PBEsol run on GeSiCSn (space group No. 156), (11-20) surface plane, 7.4 Å thick film finished: electron affinity = 4.3 eV
r2SCAN run on Ta2O5 (space group No. 65), (010) surface plane, 6.5 Å thick film finished: electron affinity = 3.5 eV [measured: Ta2O5 (phase not stated): electron affinity = 3.3 eV]
HSE06@PBE run on Sb2SeTe2 (space group R3m), sheet, 2 layers (remark: doubtful) finished: electron affinity = 3.9 eV
LDA run on anatase TiO2, (110) surface plane, 6.7 Å thick film finished: electron affinity = 4.6 eV [measured: TiO2 (anatase, I41/amd): electron affinity = 4.1 eV (conduction band minimum relative to vacuum)]
PBEsol run on GeSi2C2Sn (space group No. 156), (11-20) surface plane, 3.5 Å thick film finished: electron affinity = 4.1 eV
r2SCAN run on In4Te3S, sheet (remark: doubtful) finished: electron affinity = 4.1 eV
PBE run on InAlPAs (space group No. 160), (11-20) surface plane, 4.0 Å thick film finished: electron affinity = 3.5 eV
r2SCAN run on vacancy-ordered double perovskite Rb2TeCl6 (space group No. 225), (111) surface plane, 6.1 Å thick film finished: electron affinity = 3.3 eV